Simulation summary

Q: What does DFT-r2SCAN give for a Ga atom (bonded to 4 O at 1.80 to 1.89 Å) (the higher in coupling of 2 such) in low-density a-InGaZnO<sub>4</sub> (ρ = 5.53 g/cm³) (melt-quench model no. 5, without defects) (remark: such values missed their lab check; a learned potential made the glass)?
A: The quadrupole interaction constant C_Q of the ⁷¹Ga nucleus is 24.6 MHz and the quadrupole asymmetry parameter η is 0.38.